Computed values

gaseous CH2CCHNH2 by PBE0-D3(BJ) -> permanent dipole moment 1.33 D, E(HOMO) -6.06 eV, calculated HOMO-LUMO gap 5.68 eV, vibrational energy at 0 K 193.4 kJ/mol, S⦵ at 298 K 292 J/(mol K)
additional O atom in a-Ti$_{35}$Si$_{22}$N$_{43}$, averaged over structural models, excluding tunneling by RPBE + harmonic transition-state theory on rescaled r2SCAN geometries and vibrations (remark: not checked against measurements; mostly host atoms move at a saddle, so the prefactor is poor; a most stable site has a host atom moved to another place, and a lower one may have been missed; a site's energy may be too low, if the glass itself settled; a cell of the glass isn't fully settled; the settled glass's own saddles weren't calculated, which makes the barrier unsure; for H in metallic glasses such barriers are mostly above the measured ones; a learned potential made the glass; may be off by several orders of magnitude) -> base-10 logarithm of the diffusivity in m²/s at 25 °C -45.2, base-10 logarithm of the diffusivity in m²/s at 100 °C -37.4, base-10 logarithm of the diffusivity in m²/s at 400 °C -23.7
amorphous Sc2O3, one He atom, at one cell's lowest site, centred 2.48 Å from the nearest atom of the undisturbed glass, closest contact He to Sc 2.49 Å by PBE0-D3(BJ) on r2SCAN+rVV10 geometries (remark: not checked against measurements; a learned potential made the glass) -> solution energy (relative to the free gas, negative if bound) 0.23 eV
oxidation of the Ge-Ge bond of cluster-model germanium, GeH(OH)$_{2}$-GeH$_{3}$, by H$_{2}$O$_{2}$ with added HF in water, multi-step oxidation pathway, 3 extra explicit waters, 1 mol L⁻¹ pre-associated etchant by PBE0-D3(BJ)/SMD//B3LYP-D4 (remark: this method missed its lab check) -> ΔG$_{RC}$ relative to isolated reactants (T = 25 °C) 16.3 kJ/mol, ΔG$_{TS1}$ referenced to the separate reactants (Ge–O bond making and H transfer, T = 25 °C) 105.3 kJ/mol, ΔG of the first intermediate (adduct) vs. separated reactants at 25 °C 43.8 kJ/mol, ΔG(separated reactants → transition state 2) for forming the Ge–F bond at 25 °C 95.1 kJ/mol, G(INT2, adduct) − G(separated reactants) at 25 °C 79.1 kJ/mol, Gibbs energy of the third transition state relative to the separated reactants (Ge-O forms, Ge-Ge breaks, O-O breaks and 2 H transfers, 25 °C) 109.8 kJ/mol
adsorbate-free Rh(111), band of the umbrella of CH3 bonded to C (2 modes per cell) at the reacting site after the step ZnEt2 → ZnEt* + Et*, lateral cell size 1.0 nm² by r2SCAN+rVV10 (remark: such values missed their lab check in r2SCAN+rVV10; the product may have lower forms) -> ω$_{harm}$ (intensity-weighted mean) 1388 1/cm
hafnium oxide HfO$_{2}$ (space group Pca2$_{1}$, no. 29), F incorporated on the O sublattice complexed with an O-site vacancy (F$_{\mathrm{O}}$–V$_{\mathrm{O}}$), q = 0, S = 1/2, 3-fold and 4-fold coordinated O sites with mean Hf–O distances of 2.10 and 2.18 Å, approximate C1 symmetry by DD-PBE0 on HSE06 geometries (remark: the electron may be partly the host's own) -> net spin magnetization summed over all F sites 0.05 electrons, net spin magnetization summed over all Hf sites 0.69 electrons, net spin magnetization summed over all O sites 0.26 electrons
Ru(0001) covered by a quarter monolayer of hcp-hollow O in a (2×2) structure, band of the skeletal bend at CH bonded to two C and Pt (mixed with the skeletal bend at C bonded to three C and Pt; the lower in wavenumber of 2 such; one mode per cell) at the reacting site after the step Pt(MeCp)Me3 → Pt(MeCp)Me2* + Me*, lateral cell size 1.0 nm² by rev-vdW-DF2 (remark: such values missed their lab check in r2SCAN+rVV10; the product may have lower forms) -> harmonic frequency 289 1/cm
amorphous In-Ga oxide (In:Ga = 1:5), O vacancy (charge +1; the missing O was bonded to 3 Ga; nearest metals Ga at 1.2 Å, Ga at 1.8 Å, Ga at 3.3 Å, Ga at 3.6 Å and Ga at 3.6 Å) by HSE06 (remark: not checked against measurements; a learned potential made the glass) -> energy relative to the average of the two neighboring charge states (positive if this form is never stable) 1.03 eV
gaseous Zr(PH2)Cl3 by ωB97X-D3(BJ) -> molecular dipole moment 0.44 D
diamond cubic Si (space group Fd$\bar{3}$m, no. 227), substitutional Ir (Ir$_{\mathrm{Si}}$), q = -1, defect density 1×10²⁰ cm⁻³, without phonon-carrier scattering by r2SCAN + T-matrix and Boltzmann transport (remark: this method missed its lab check on dopants that give free carriers; rough, as its electronic state depends on the k-points) -> avg. phonon-defect scattering rate (ΔIFC only, f = 1 THz) 5.8 ns⁻¹, avg. phonon-defect scattering rate (ΔIFC only, f = 1.5 THz) 100 ns⁻¹, avg. phonon-defect scattering rate (ΔIFC only, f = 2 THz) 720 ns⁻¹, avg. phonon-defect scattering rate (ΔIFC only, f = 3 THz) 75 ns⁻¹, avg. phonon-defect scattering rate (ΔIFC only, f = 4 THz) 90 ns⁻¹, avg. phonon-defect scattering rate (ΔIFC only, f = 6 THz) 85 ns⁻¹
Ta2Si (space group I4/mcm), free-standing 1.17 nm thick (101) film, 18 atomic layers, both faces Ta-terminated and cut 0.34 Å above the next Si layer by r2SCAN -> relaxed d_1,2 (top layer = 1, negative for inverted layer order) -0.084 Å, relaxed interlayer spacing d_2,3 (layers numbered from the top) 0.607 Å, relaxed interlayer spacing d_3,4 (layers numbered from the top) 1.142 Å
α-quartz SiO2 (space group P3221), B on Si's site next to P on Si's site, net spin 1 μB at charge +1 and 0 μB at charge 0, in a metastable form at charge 0 by r2SCAN + one-dimensional multiphonon theory with HSE06 coupling (remark: from an extrapolated curve; such values missed their lab check badly, and real capture can be far faster) -> hole trapping cross-section at room temperature, direct multiphonon mechanism, trap charge 0 before capture 1.3e-15 cm²